the solution equilibrium F^- + [ScF$_5$(H$_2$O)]^2- <=> [ScF$_6$]^3- + H$_2$O with water as the solvent was studied in ωB97M-V/SMD//B3LYP-D4 with 12 explicit outer waters (remark: this method missed its lab check; the method's mean absolute error on like measurements is 1.8 log units), where its log10 of the complex formation constant at 25 °C equals -2.4 and its Δ$_r$G° at 25 °C equals 13.6 kJ mol⁻¹. the reaction [Mn(H$_2$O)$_6$]²⁺ + NO$_3$⁻ ⇌ [Mn(NO$_3$)(H$_2$O)$_5$]⁺ + H$_2$O in aqueous solution (ligand, in any protonation state: nitrate) was studied in PBE0-D3(BJ)/SMD//B3LYP-D4 with no outer waters (remark: the same calculation in ωB97M-V/SMD missed its lab check; the method's mean absolute error on like measurements is 8.8 log units), where its log10 of the complex formation constant at 25 °C equals 1.5. the solution equilibrium Cl^- + [InCl$_5$(H$_2$O)]^2- <=> [InCl$_6$]^3- + H$_2$O with water as the solvent was studied in ωB97M-V/SMD//B3LYP-D4 with 12 explicit outer waters (remark: this method missed its lab check; the method's mean absolute error on like measurements is 1.8 log units), where its log10 of the complex formation constant at 25 °C equals -3.9 and its Δ$_r$G° at 25 °C equals 22.5 kJ mol⁻¹. the aqueous equilibrium [Cu(H2O)4]⁺ + C10H12N2O8⁴⁻ ⇌ [Cu(C10H12N2O8)(H2O)]³⁻ + 3 H2O (ligand, in any protonation state: ethylenediaminetetraacetate) was studied in ωB97M-V/C-PCM//B3LYP-D4 with no outer waters (remark: the same calculation in ωB97M-V/SMD missed its lab check), where its log10 of the complex formation constant at 25 °C equals 28.8. the reaction [Cu(H$_2$O)$_6$]²⁺ + CH$_3$O$_3$S⁻ ⇌ [Cu(CH$_3$O$_3$S)(H$_2$O)$_5$]⁺ + H$_2$O in aqueous solution (ligand, in any protonation state: methanesulfonate) was studied in PBE0-D3(BJ)/SMD//B3LYP-D4 with no outer waters (remark: the same calculation in ωB97M-V/SMD missed its lab check; the method's mean absolute error on like measurements is 8.8 log units), where its log10 of the complex formation constant at 25 °C equals 3.1. the reaction [Fe(H$_2$O)$_6$]³⁺ + NH$_2$OH ⇌ [Fe(NH$_2$OH)(H$_2$O)$_5$]³⁺ + H$_2$O in aqueous solution (ligand, in any protonation state: hydroxylamine) was studied in PBE0-D3(BJ)/SMD//B3LYP-D4 with no outer waters (remark: the same calculation in ωB97M-V/SMD missed its lab check; the method's mean absolute error on like measurements is 8.8 log units), where its log10 of the complex formation constant at 25 °C equals 9.0. the reaction of [Co(C$_3$H$_4$N$_2$)(H$_2$O)$_5$]²⁺ with C$_3$H$_4$N$_2$ in water to give [Co(C$_3$H$_4$N$_2$)$_2$(H$_2$O)$_4$]²⁺ and H$_2$O (ligand, in any protonation state: pyrazole) was studied in PBE0-D3(BJ)/SMD//B3LYP-D4 with no outer waters (remark: the same calculation in ωB97M-V/SMD missed its lab check; the method's mean absolute error on like measurements is 8.8 log units), where its log10 of the complex formation constant at 25 °C equals 2.0. the reaction [Fe(H$_2$O)$_6$]²⁺ + C$_3$H$_3$N$_2$⁻ ⇌ [Fe(C$_3$H$_4$N$_2$)(OH)(H$_2$O)$_4$]⁺ + H$_2$O in aqueous solution (ligand, in any protonation state: imidazole) was studied in PBE0-D3(BJ)/SMD//B3LYP-D4 with 12 explicit outer waters (remark: the same calculation in ωB97M-V/SMD missed its lab check; the method's mean absolute error on like measurements is 2.2 log units), where its log10 of the complex formation constant at 25 °C equals 10.9. the aqueous equilibrium [Sn(H2O)5]²⁺ + H2PO4⁻ ⇌ [Sn(H2PO4)(H2O)4]⁺ + H2O (ligand, in any protonation state: phosphate) was studied in PBE0-D3(BJ)/SMD//B3LYP-D4 with no outer waters (remark: the same calculation in ωB97M-V/SMD missed its lab check; the method's mean absolute error on like measurements is 8.8 log units), where its log10 of the complex formation constant at 25 °C equals 8.6. the reaction [Ag(H$_2$O)$_4$]⁺ + S$_2$O$_3$²⁻ ⇌ [Ag(S$_2$O$_3$)(H$_2$O)]⁻ + 3 H$_2$O in aqueous solution (ligand, in any protonation state: thiosulfate) was studied in ωB97M-V/SMD//B3LYP-D4 with 12 explicit outer waters (remark: this method missed its lab check; the method's mean absolute error on like measurements is 1.8 log units), where its log10 of the complex formation constant at 25 °C equals 5.6 and its Δ$_r$G° at 25 °C equals -32.1 kJ mol⁻¹. [Bi(H$_2$O)$_8$]3+ + CH$_2$N$_5$- = [Bi(CH$_3$N$_5$)(OH)(H$_2$O)$_4$]2+ + 3 H$_2$O (aqueous) (ligand, in any protonation state: 5-aminotetrazolate) was studied in r2SCAN-D4/SMD//B3LYP-D4 with 12 explicit outer waters (remark: the same calculation in ωB97M-V/SMD missed its lab check; the method's mean absolute error on like measurements is 1.9 log units), where its log10 of the complex formation constant at 25 °C equals 3.4. Within PBE0-D3(BJ)/SMD//B3LYP-D4 with no outer waters, the solution equilibrium Cl^- + [CoCl$_5$(H$_2$O)]^2- <=> [CoCl$_6$]^3- + H$_2$O with water as the solvent (remark: the same calculation in ωB97M-V/SMD missed its lab check; the method's mean absolute error on like measurements is 8.8 log units; a closed shell was kept, though an open one is lower; a species may have a lower form) is found to have a log10 of the complex formation constant at 25 °C of -6.2. Within PBE0-D3(BJ)/SMD//B3LYP-D4 with no outer waters, the reaction of [Cu(H$_2$O)$_6$]²⁺ with C$_2$H$_4$N$_4$ in water to give [Cu(C$_2$H$_4$N$_4$)(H$_2$O)$_5$]²⁺ and H$_2$O (ligand, in any protonation state: 3-amino-1,2,4-triazole) (remark: the same calculation in ωB97M-V/SMD missed its lab check; the method's mean absolute error on like measurements is 8.8 log units) is found to have a log10 of the complex formation constant at 25 °C of 6.2. the aqueous-phase ligand substitution [Zn(H$_2$O)$_6$]²⁺ + C$_4$H$_5$NO$_4$²⁻ → [Zn(C$_4$H$_5$NO$_4$)(H$_2$O)$_3$] + 3 H$_2$O (ligand, in any protonation state: L-aspartate) was studied in DLPNO-CCSD(T)/CBS//B3LYP-D4 plus ωB97M-V/SMD solvation with no outer waters (remark: the same calculation in ωB97M-V/SMD missed its lab check; the method's mean absolute error on like measurements is 9.5 log units), where its log10 of the complex formation constant at 25 °C equals 20.7. the aqueous equilibrium [Fe(H2O)6]³⁺ + C5HF6O2⁻ ⇌ [Fe(C5HF6O2)(H2O)4]²⁺ + 2 H2O (ligand, in any protonation state: hexafluoroacetylacetonate) was studied in ωB97M-V/SMD//B3LYP-D4 with 12 explicit outer waters (remark: this method missed its lab check; the method's mean absolute error on like measurements is 1.8 log units), where its log10 of the complex formation constant at 25 °C equals 4.6 and its Δ$_r$G° at 25 °C equals -26.1 kJ mol⁻¹. the reaction [Co(H$_2$O)$_6$]²⁺ + C$_3$H$_5$O$_3$⁻ ⇌ [Co(C$_3$H$_5$O$_3$)(H$_2$O)$_5$]⁺ + H$_2$O in aqueous solution (ligand, in any protonation state: L-lactate) was studied in PBE0-D3(BJ)/SMD//B3LYP-D4 with no outer waters (remark: the same calculation in ωB97M-V/SMD missed its lab check; the method's mean absolute error on like measurements is 8.8 log units), where its log10 of the complex formation constant at 25 °C equals 5.8. the aqueous equilibrium [Sn(H2O)5]²⁺ + C3H4N2 ⇌ [Sn(C3H4N2)(H2O)3]²⁺ + 2 H2O (ligand, in any protonation state: pyrazole) was studied in ωB97M-V/SMD//B3LYP-D4 with 12 explicit outer waters plus a DLPNO-CCSD(T) correction found without them (remark: the same calculation in ωB97M-V/SMD missed its lab check; the method's mean absolute error on like measurements is 2.3 log units), where its log10 of the complex formation constant at 25 °C equals 1.4. Within PBE0-D3(BJ)/SMD//B3LYP-D4 with 12 explicit outer waters, the aqueous equilibrium [Fe(H2O)6]²⁺ + C2H4O7P2⁴⁻ ⇌ [Fe(C2H4O7P2)(H2O)4]²⁻ + 2 H2O (ligand, in any protonation state: 1-hydroxyethane-1,1-diphosphonate) (remark: the same calculation in ωB97M-V/SMD missed its lab check; the method's mean absolute error on like measurements is 2.2 log units) is found to have a log10 of the complex formation constant at 25 °C of 16.7. the conversion of aqueous [Pb(H$_2$O)$_6$]²⁺ to [Pb(H$_2$PO$_4$)(H$_2$O)$_4$]⁺ with uptake of one H$_2$PO$_4$⁻ and loss of 2 H$_2$O (ligand, in any protonation state: phosphate) was studied in PBE0-D3(BJ)/SMD//B3LYP-D4 with no outer waters (remark: the same calculation in ωB97M-V/SMD missed its lab check; the method's mean absolute error on like measurements is 8.8 log units), where its log10 of the complex formation constant at 25 °C equals 6.4. Within ωB97M-V/C-PCM//B3LYP-D4 with no outer waters, the aqueous equilibrium [Cu(NH2OH)(H2O)5]²⁺ + NH2OH ⇌ [Cu(NH2OH)2(H2O)4]²⁺ + H2O (ligand, in any protonation state: hydroxylamine) (remark: the same calculation in ωB97M-V/SMD missed its lab check) is found to have a log10 of the complex formation constant at 25 °C of 4.6. the reaction of [Zn(H$_2$O)$_6$]²⁺ with C$_6$H$_5$N$_3$ in water to give [Zn(C$_6$H$_5$N$_3$)(H$_2$O)$_5$]²⁺ and H$_2$O (ligand, in any protonation state: benzotriazole) was studied in PBE0-D3(BJ)/SMD//B3LYP-D4 with 12 explicit outer waters (remark: the same calculation in ωB97M-V/SMD missed its lab check; the method's mean absolute error on like measurements is 2.2 log units), where its log10 of the complex formation constant at 25 °C equals -0.5. the aqueous equilibrium [TaF6]⁻ + F⁻ ⇌ [TaF7]²⁻ was studied in ωB97M-V/SMD//B3LYP-D4 with 12 explicit outer waters plus a DLPNO-CCSD(T) correction found without them (remark: the same calculation in ωB97M-V/SMD missed its lab check; the method's mean absolute error on like measurements is 2.3 log units), where its log10 of the complex formation constant at 25 °C equals 2.7. the aqueous equilibrium [Ga(H2O)6]³⁺ + C6H5O7³⁻ ⇌ [Ga(C6H5O7)(H2O)3] + 3 H2O (ligand, in any protonation state: citrate) was studied in ωB97M-V/SMD//B3LYP-D4 with 12 explicit outer waters (remark: this method missed its lab check; the method's mean absolute error on like measurements is 1.8 log units), where its log10 of the complex formation constant at 25 °C equals 14.6 and its Δ$_r$G° at 25 °C equals -83.2 kJ mol⁻¹. Within ωB97M-V/SMD//B3LYP-D4 with 12 explicit outer waters, the aqueous equilibrium [Mn(H2O)6]²⁺ + C2H3O2⁻ ⇌ [Mn(C2H3O2)(H2O)4]⁺ + 2 H2O (ligand, in any protonation state: acetate) (remark: this method missed its lab check; the method's mean absolute error on like measurements is 1.8 log units; a structure keeps a stray imaginary mode) is found to have a log10 of the complex formation constant at 25 °C of 0.7 and a Δ$_r$G° at 25 °C of -3.7 kJ mol⁻¹. Within r2SCAN-D4/SMD//B3LYP-D4 with 12 explicit outer waters, the reaction of [Pd(H$_2$O)$_4$]²⁺ with NH$_2$OH in water to give [Pd(NH$_2$OH)(H$_2$O)$_3$]²⁺ and H$_2$O (ligand, in any protonation state: hydroxylamine) (remark: the same calculation in ωB97M-V/SMD missed its lab check; the method's mean absolute error on like measurements is 1.9 log units; a structure keeps a stray imaginary mode) is found to have a log10 of the complex formation constant at 25 °C of 11.8. the aqueous equilibrium [BiCl(H2O)7]²⁺ + Cl⁻ ⇌ [BiCl2(H2O)6]⁺ + H2O was studied in r2SCAN-D4/SMD//B3LYP-D4 with no outer waters (remark: the same calculation in ωB97M-V/SMD missed its lab check; the method's mean absolute error on like measurements is 8.8 log units), where its log10 of the complex formation constant at 25 °C equals 9.5. Within PBE0-D3(BJ)/SMD//B3LYP-D4 with no outer waters, the aqueous complexation reaction [La(H$_2$O)$_9$]³⁺ + HPO$_4$²⁻ = [La(HPO$_4$)(H$_2$O)$_8$]⁺ + H$_2$O (ligand, in any protonation state: phosphate) (remark: the same calculation in ωB97M-V/SMD missed its lab check; the method's mean absolute error on like measurements is 8.8 log units) is found to have a log10 of the complex formation constant at 25 °C of 12.2. the stepwise complex formation reaction [ScF(H$_2$O)$_5$]²⁺ + F⁻ ⇌ [ScF$_2$(H$_2$O)$_4$]⁺ + H$_2$O in aqueous medium was studied in LC-ωPBE-D3(BJ)/SMD//B3LYP-D4 with no outer waters (remark: the same calculation in ωB97M-V/SMD missed its lab check; the method's mean absolute error on like measurements is 8.8 log units), where its log10 of the complex formation constant at 25 °C equals 20.8. Within ωB97M-V/C-PCM//B3LYP-D4 with no outer waters, [ScF$_2$(H$_2$O)$_4$]⁺ + F⁻ ⇌ [ScF$_3$(H$_2$O)$_3$] + H$_2$O in water (remark: the same calculation in ωB97M-V/SMD missed its lab check) is found to have a log10 of the complex formation constant at 25 °C of 21.2. the binding of Cl⁻ to [SnCl$_2$(H$_2$O)$_2$] in water to give [SnCl$_3$]⁻ and 2 H$_2$O was studied in r2SCAN-D4/SMD//B3LYP-D4 with 12 explicit outer waters (remark: the same calculation in ωB97M-V/SMD missed its lab check; the method's mean absolute error on like measurements is 1.9 log units), where its log10 of the complex formation constant at 25 °C equals 1.7. Within r2SCAN-D4/SMD//B3LYP-D4 with no outer waters, the aqueous equilibrium [CrF3(H2O)3] + F⁻ ⇌ [CrF4(H2O)2]⁻ + H2O (remark: the same calculation in ωB97M-V/SMD missed its lab check; the method's mean absolute error on like measurements is 8.8 log units; a structure keeps a stray imaginary mode) is found to have a log10 of the complex formation constant at 25 °C of 16.3. Within ωB97M-V/C-PCM//B3LYP-D4 with no outer waters, the solution equilibrium [Ru(H$_2$O)$_6$]^3+ + C$_2$H$_8$N$_2$ <=> [Ru(C$_2$H$_8$N$_2$)(H$_2$O)$_4$]^3+ + 2 H$_2$O with water as the solvent (ligand, in any protonation state: ethylenediamine) (remark: the same calculation in ωB97M-V/SMD missed its lab check) is found to have a log10 of the complex formation constant at 25 °C of 34.5.